TiN (titanium(III) nitride) (Fm-3m, No. 225), (375)-oriented surface, unreconstructed, vicinal to Ti-ended (111), lowest-energy edge termination in PBEsol at midway chemical potentials, whose least coordinated atom is Ti with 3 neighbours, with 1 more N atom per period than the crystal and its terraces would have by PBEsol (remark: not checked against measurements) => γ_surf (chemical potentials midway between the pure elements' limits) 3.3 J m-2
gaseous HSO2, name: hydridodioxosulfur by G0W0@ωB97X-D3(BJ)//ωB97X-D3(BJ) (remark: not checked against measurements) => binding energy of the occupied level numbered 13 from the HOMO, degenerate sets counted once 22.7 eV, binding energy of the occupied level numbered 14 from the HOMO, degenerate sets counted once 32.1 eV, binding energy of the occupied level numbered 15 from the HOMO, degenerate sets counted once 34.6 eV
InP(110)-supported Sb_2 cluster (bare support), unreacted with the surface by HSE06+D3(BJ)//r²SCAN+rVV10 (remark: the same calculation in r2SCAN+rVV10 missed its lab check) => energy of the heaped or upright form relative to the flat-lying form 1.01 eV
initially clean α-Al2O3(0001) after substitution of O by 2 F (7.3 nm⁻²), recoil ejection of AlF from the surface, kick along the outward normal to the group AlF as a whole with ligands that it shared with its neighbours, which has 2 Al-O, 3 Al-F and 1 F-Al bonds to the surface and whose Al lies 1.30 Å below the highest atom, 1.37 nm² cell at 0 K, one trajectory after a recoil of 8.921 eV, the departing fragment being the kicked atoms with any ligands that hung on them, less any that have broken away by r²SCAN molecular dynamics (remark: may be off, as the trajectory didn't conserve energy well) => perpendicular kinetic energy of the ejecting fragment, t = 119.73 fs 0.43 eV, perpendicular kinetic energy of the ejecting fragment, t = 210.29 fs 0.02 eV
Si(110) covered with hydrogen except at the reacting site, band of the Si-Si stretch of SiH3 bonded to Si (mixed with the motion of the slab's own bonds; one mode per cell) at the reacting site after the step Si2H6(g) → SiH3* + SiH3* (at two bonded surface atoms (bare Si and bare Ge)), 1.3 nm² cell by r²SCAN+rVV10 (remark: the product may have lower forms; less sure, as it couples to atoms that were held) => harmonic vibrational frequency 452 cm⁻¹, harmonic vibrational frequency upon H-to-D isotopic substitution 448 cm⁻¹
Ti segregated at the Σ9 (114)[1-10] symmetric tilt grain boundary in fcc Rh, substituting for Rh 0.7 Å from the boundary plane, one solute atom per 1.23 nm² by r2SCAN (remark: this method missed its lab check) => dopant or impurity segregation energy, bulk Rh substitutional site as zero (negative if trapped) -0.03 eV
substitutional C on Si sites at the WSi2(110)/TiN(111) interface (tetragonal WSi2, N-terminated TiN), one solute atom per 0.71 nm², matched at 4:9 surface cells, rotated by 0.2°, TiN strained by 1.2% and 0.4% by RPBE (remark: the same calculation in r2SCAN missed its lab check; an idealized interface, with no sites tried inside the TiN; the fracture surfaces are metastable) => change in ideal work of separation per segregant atom, Rice-Wang thermodynamic model, segregant on the WSi2 fracture surface (negative if embrittling) -0.07 eV
wurtzite aluminium nitride, interstitial C atom, charge +1, Cs symmetry by r2SCAN => length of the defect's C-N bond 1.240 Å, total spin magnetic moment 1 μ_B
vitreous InGaZnO4, reaction Ga-O + H2O → Ga-OH + H-O of one molecule with one Ga-O bond, at one 1.84 Å bond picked as typical, with the attacked Ga bonded to 4 O, and the leaving O to 2 Ga and 1 Zn at angles of 115° and 122° to the bond by PBE0-D3(BJ) on r²SCAN+rVV10 geometries (remark: a learned potential made the glass) => computed gamma-point energy gap of the simulation cell before exposure to the molecule 3.34 eV, computed Γ-point band gap of the supercell in the pre-reaction complex 3.39 eV
amorphous-phase In2O3, In atom (bonded to 6 O; 2.48 Å from the defect) at interstitial H (charge -1; as a hydroxyl; nearest metals In at 2.5 Å, In at 2.6 Å, In at 2.7 Å, In at 2.8 Å and In at 2.9 Å) by LAK on r²SCAN geometries (remark: such values missed their lab check, which had only other elements; a learned potential made the glass; it may ionize in a larger cell; metals trap two of the electrons, and in HSE06 such forms are almost never as stable as charge +1; includes a lasting rearrangement of the glass) => ¹¹⁵In quadrupolar coupling constant C_Q 129 MHz
HfZrO4 (Pc), La on Hf's site next to Ta on Hf's site, polar orthorhombic phase, Hf and Zr in alternate (001) planes, charge +1, spin 1/2, about C1 symmetry, nucleus: O with 2 Hf at 2.03 to 2.15 Å and 1 Zr at 2.16 Å, 4.55 Å from the atom with the most spin by HSE06 (remark: a lower, rearranged state exists) => isotropic part of the ¹⁷O hyperfine tensor -3.56 MHz, ¹⁷O anisotropic HFCC A_aniso (A∥ = A_iso + 2A_aniso) -3.92 MHz, quadrupolar coupling constant χ of oxygen-17 1.49 MHz, asymmetry parameter of the electric-field-gradient (EFG) tensor 0.49, atomic spin population (Voronoi partitioning) 0.022 electrons, s-orbital spin population in the atom's PAW sphere 0.001 electrons
thermally driven ALD of molybdenum on Mo(321) with [MoCp(η3-C3H5)(CO)2] in the first half-cycle and O2 in the second, doses: 10 Pa for 2 s then 100 Pa for 10 s, with 5 s purges by a mean-field microkinetic model on optB88-vdW//rev-vdW-DF2 (worse than guessing on published processes) (remark: this model missed its lab check; the growth of metal is probably false, as such processes give oxides; every site acts as a step edge in the model; the precursor already loosens a ligand as it lands; the model has no sink for the precursor's carbon, so any that stays limits growth; saturation is unsure, as dense layers rebuild the surface; self-limited growth, with solid MoO2 favoured; not yet steady) => net growth per cycle (GPC) of Mo at 200 °C 1.7 atoms/nm²
single Ir adatom at a type-A step edge (square microfacet) of Re(0001) by PBEsol (remark: the same calculation in r2SCAN+rVV10 missed its lab check on metal adatoms) => adsorption energy at the step foot, relative to the free atom (negative = bound) -8.993 eV
a-GaZnO (Ga:Zn = 1:2), Zn atom (bonded to 4 O; 3.89 Å from the defect) at an O vacancy (charge +2; the missing O was bonded to 1 Ga and 2 Zn; nearest metals Zn at 2.3 Å, Zn at 2.6 Å, Ga at 2.9 Å, Zn at 3.1 Å and Zn at 3.1 Å) by r2SCAN (remark: such values missed their lab check; a learned potential made the glass) => C_Q (e²qQ/h) of ⁶⁷Zn -24.1 MHz, EFG tensor asymmetry 0.41
SiBr3Cl* → SiBr2Cl* + Br* on the (210) surface of HfSi by non-spin-polarized r²SCAN+rVV10//rev-vdW-DF2 (remark: the same calculation in rev-vdW-DF2 missed its lab check; these minima needn't be the lowest) => intrinsic forward barrier from the minimum immediately before the transition state 0.199 eV, barrier of the reverse reaction from the nearest minimum on the product side of the transition state 1.445 eV
hydrogen interstitial defect in amorphous In-Hf-Zn oxide of metal composition In:Hf:Zn = 3:1:2, 145-atom sample no. 3 by DD-PBE0 (remark: a learned potential made the glass; the activation energy is too high, to judge by measurements on In-Ga-Zn oxides) => activation energy for long-range migration out of the deepest trap site, charge +1 1.27 eV
the aqueous equilibrium [MoO4]²⁻ + C6H6O3 ⇌ [MoO3(C6H5O3)(OH)]²⁻, ligand, in any protonation state: maltolate by ωB97M-V/SMD//B3LYP-D4 with 12 explicit outer waters plus a DLPNO-CCSD(T) correction found without them (remark: not checked against measurements, and ωB97M-V/SMD's mean absolute error on binding constants is 2.5 log units) => log_10 K (25 °C) 1.2
reaction MoH2Cp2* → MoH2(Cp)* + (Cp)* on Mo/Si-terminated tetragonal MoSi2(110) by rev-vdW-DF2 (remark: this method missed its lab check) => activation energy from the adsorbed reactant 0.35 eV, TS energy vs. gas-phase reactant -2.48 eV
β-gallium sesquioxide (C2/m, No. 12), S substitutional on O paired with a Be substitutional on Ga, charge +1, at a 4-fold site of Ga and a 3-fold site of O, C1 symmetry, local vibrational mode: the only one by r2SCAN (remark: its lab check passed, but had no case like this; may lie within the host's longitudinal optical band) => ¹⁶O → ¹⁸O isotope shift of the harmonic frequency for an O atom 1.60 Å from the defect Be atom -7.3 cm⁻¹
a shorted capacitor of tetragonal (P4mm) PbTiO3 (001) between Ir(001) electrodes, 16 cation planes thick, ending in TiO2 below and PbO above, fcc Ir strained to fit the film, abrupt single-domain model, polarized toward the top interface by TASK on r²SCAN+rVV10 geometries (remark: not checked against measurements) => normal component of the electric field within the film (negative if directed against the polarisation) 0.7 MV/cm
zinc-blende gallium monoarsenide, interstitial Cr atom, charge +1, 5 unpaired electrons, no free-carrier scattering by PBEsol (partly with r²SCAN force constants) + T-matrix and Boltzmann transport (remark: the same calculation in r2SCAN missed its lab check on dopants that give free carriers; the defect's scattering is probably a little low; leaves out scattering by the defect's spin or reorientation) => lattice contribution to the thermal conductivity at 300 K with 1 × 10¹⁷ defects per cm³ 35.9 W m-1 K-1, κ_ph (T = 300 K, n_def = 1 × 10¹⁸ cm⁻³) 35.5 W m-1 K-1, κ_ph (T = 300 K, n_def = 1 × 10¹⁹ cm⁻³) 32.3 W m-1 K-1, κ_ph (T = 300 K, N_def = 1 × 10²⁰ cm⁻³) 21.7 W m-1 K-1, κ_L at 300 K with 1 × 10²¹ defects/cm³ 9.75 W m-1 K-1
reaction Si3H8* → SiH3SiH2* + SiH3* on Si-terminated IrSi(011) (axes b < a < c) precovered with 4.4 PF3 per nm², 1.57 nm² cell by r²SCAN+rVV10//rev-vdW-DF2 (remark: the same calculation in rev-vdW-DF2 missed its lab check on clean surfaces' barriers; further bonds break past the saddle) => activation energy from the adsorbed reactant 1.52 eV, TS energy vs. gas-phase reactant 1.09 eV
zinc-blende gallium monophosphide (F-43m, No. 216), interstitial H atom paired with a Mg substitutional on Ga, charge -1, spin 1/2, about Cs symmetry, nucleus: Ga with 4 P at 2.32 to 2.37 Å, 7.76 Å from the atom with the most spin by DD-PBE0 on HSE06 geometries (remark: this charge is never the stable one; the isotropic part lacks core polarization) => gallium-69 contact hyperfine constant 136 MHz, dipolar hyperfine coupling T(⁶⁹Ga) (A∥ = A_iso + 2T) 3.82 MHz
TiSi2 (titanium disilicide) (Cmcm, No. 63), P interstitial migration, at rest P takes a site of Si and pushes that atom out by r²SCAN+rVV10 on rescaled r²SCAN geometries (remark: not checked against measurements; the lowest interstitial has a host atom off its site, which may take a high barrier to reach; in the undisturbed crystal it would dissolve less, bind to vacancies more strongly and perhaps move faster; a lower path may have been missed; reaching this path from the most stable site may cost more) => energy barrier to diffusion parallel to the (010) plane uncorrected for zero-point vibrations 1.43 eV, E_m in the (010) plane (incl. r2SCAN ZPE) 1.42 eV
aqueous-phase [Ir(C6H5N3)(H2O)5]3+, octahedral, singlet, ligand bound by 1 ring N, protonated at ring N; ligand, in any protonation state: benzotriazole by ωB97M-V/SMD//B3LYP-D4 with 12 explicit outer waters => Σq_IAO(outer H2O) 0.94 e
oxygen diffusion along the [-111]-tilt Σ13 (431) symmetric grain boundary in bcc W by r2SCAN (remark: this method missed its lab check) => energy of the segregated solute minus that at its most stable site in bulk W -3.07 eV
PdSi (palladium monosilicide) (Pnma, No. 62), isolated [100] nanowire with a diameter of 0.64 nm, made, 12 atoms per repeat, as Pd6Si6 by r2SCAN (remark: this method missed its lab check on elements' work functions; counted from a Fermi level inside its gap) => work function 4.80 eV
near-interfacial O_i defect in an a-Al2O3/a-InGaZn4O7 stack, 0.7 Å into the amorphous Al2O3 from interface 1, bonded to 1 Al + 3 Zn at charge +1, bonded to 1 Al + 1 Ga + 1 Zn at charge -2 by r2SCAN (remark: one site in one model; a metastable level in HSE06; the glass itself may hold the carrier; the defect moves or rebonds away from this site; not converged with the cell's size; the same calculation in HSE06 missed its lab check) => Fermi level above the amorphous InGaZn4O7 VBM at which charge states 0 and -1 have equal formation energy 0.10 eV
diamond (carbon), substitutional N atom paired with a substitutional Ge atom, charge -1, Cs symmetry by r2SCAN => ⟨d(N–C)⟩ over 2 C neighbors of the defect N 1.374 Å, total spin magnetic moment 0 μ_B
α-cristobalite SiO2(101) with 4.9 single silanols per nm², C atom (in C9H17N2O3Zr; bonded to 2 H, N and O) of the adsorbed product of the step O-Zr(C5H5)(NMe2)2* + O3 → O-Zr(C5H5)(NMe2)(NMeCH2-OOOH)* (earlier: ZrCp(NMe2)3 binds at O-H and loses NMe2 as HNMe2), coverage 0.61 per nm² by r²SCAN ΔSCF on r²SCAN+rVV10 geometries (remark: not checked against measurements; the product may have lower forms) => final-state contribution to the C 1s core-level binding-energy shift relative to C bonded to 3 H and N in gas-phase ZrCp(NMe2)3 -0.72 eV
V_O filled by one H in amorphous In-Ti-O, In:Ti = 5:1 by HSE06 (remark: a learned potential made the glass; not checked against measurements; leaves out levels buried in the valence band; some of its traps are shallow in r2SCAN, and may ionise in a larger cell) => σ(occupied KS defect level) over sites, q = -1 0.23 eV
HfC (Fm-3m), dissolved Zr, rich limits set by the pure elements or spontaneous vacancies, ignoring other compounds by optB86b-vdW on r²SCAN geometries (remark: the same calculation in r2SCAN missed its lab check; this route is in doubt) => Hf-rich equilibrium activation enthalpy of diffusion via V_Hf, with its most stable site as the zero of energy 13.12 eV, equilibrium activation energy for diffusion by the Hf vacancy mechanism, relative to its most stable site (C-rich limit) 11.70 eV